DFT results

[r2SCAN meta-GGA] Y₅Si₃C (space group P6₃/mcm): mean Bader charge on yttrium atoms = 1.65 e, mean Bader charge on silicon atoms = -2.05 e, mean Bader charge on carbon atoms = -2.12 e
[HSE06 hybrid DFT] CeZnB5O10 (space group P21/c): calculated direct gap Eg^dir = 4.70 eV
[r²SCAN + spin-orbit coupling] Nb-V-Pt compound Nb₆VPt (space group Pm-3): mL(V) with spins along the a direction = -0.048 μB
[r2SCAN meta-GGA] Mg2Pt4Al3 (space group Cmce): PDOS(EF) of platinum 5d orbitals per eV per atom of Pt = 0.19, PDOS(EF) of aluminum 3p orbitals per eV per atom of Al = 0.38
[r2SCAN meta-GGA] Er-Pd-In compound ErPdIn (space group P-62m): ratio of absorption cross-section to particle volume for a small sphere suspended in water at wavelengths of 400 to 700 nm = 18 μm²/μm³, ratio of absorption cross-section to particle volume for a small sphere suspended in water at wavelengths of 700 to 1350 nm = 6.4 μm²/μm³
[r²SCAN+rVV10] Ti-Cu-Bi compound TiCuBi (space group Pmma): modulus of the Ti atomic spin moment with SO coupling = 0.53 μB, total spin magnetic moment with spin-orbit coupling = 0.74 μB per formula unit
[r2SCAN meta-GGA] kusachiite (copper bismuth oxide): DOS effective mass md* of the conduction band = 7.9 m0, effective density of states in the conduction band at 300 K = 5.5e+20 per cm³, CB1–CB2 separation within the CBM spin channel = 0.00 eV, valence-band hole effective mass = 3.5 m0, valence band DOS mass = 4.6 m0, 300 K effective density of valence-band states NV = 2.5e+20 per cm³
[r2SCAN meta-GGA] Mn-Fe compound MnFe (space group C2/m): NN Fe–Fe separation = 2.42 Å, NN Mn–Mn separation = 2.48 Å
[r2SCAN meta-GGA] Cr-Ni-Ru compound Cr₂NiRu (space group I4/mmm): Vzz(Cr) = -0.26 ×10²¹ V/m², η of the EFG at Cr = 0.00, Cr quadrupolar coupling magnitude = 0.941 MHz, highest NQR transition frequency for Cr = 0.471 MHz, Vzz(Ni) = 1.78 ×10²¹ V/m², η of the EFG at Ni = 0.00
[r2SCAN meta-GGA] La-Au-Al compound La₄AuAl₃ (space group P4/mmm): Fermi-level density of states = 0.73 per eV per atom
[r²SCAN+U shifted to the HSE06 gap] HoFeO₃ (holmium orthoferrite) (space group Pnma): index of refraction for a-polarized light (589 nm) = 2.28, index of refraction along b at a wavelength of 589 nm = 2.22, refractive index along the c axis at 589 nm = 2.26
[r2SCAN meta-GGA] K₂LiPt₂O₆ (potassium lithium platinum oxide) (space group C2/m): Vzz(K) = -4.66 ×10²¹ V/m², η of the EFG at K = 0.20, K quadrupolar coupling magnitude = 6.79 MHz, highest NQR transition frequency for K = 3.42 MHz, Vzz(Li) = 0.07 ×10²¹ V/m², η of the EFG at Li = 0.89
[r²SCAN+rVV10] AuNpI₅ (gold neptunium iodide) (space group C2/c): net magnetic moment μ = 0.00 μB per atom
[r2SCAN meta-GGA] Pb(BF4)2 (space group C2/m): nearest-neighbour B–F distance = 1.39 Å, nearest-neighbour Pb–F distance = 2.56 Å
[r2SCAN meta-GGA] Ac₄Cu₃GaO₁₂ (actinium copper gallium oxide) (space group Im-3m): mean Cu Bader volume = 7.2 Å^3, mean Ga Bader volume = 6.5 Å^3, mean Ac Bader volume = 19.5 Å^3, mean O Bader volume = 11.3 Å^3
[r2SCAN meta-GGA] AgBi2PtO6 (space group R3): cell volume per atom = 14.4 Å3/atom